Computed values

PBEsol, Reuss's bound at 300 K run on Heusler ScPd2Al (Fm-3m) finished: Reuss bulk modulus at 300 K by PBEsol = 138 GPa
PBEsol, Reuss's bound at 300 K run on Au2HfAl (Fm-3m) finished: Reuss bulk modulus at 300 K by PBEsol = 151 GPa
PBEsol, Reuss's bound at 300 K run on ScAu2Al (Fm-3m) finished: Reuss bulk modulus at 300 K by PBEsol = 123 GPa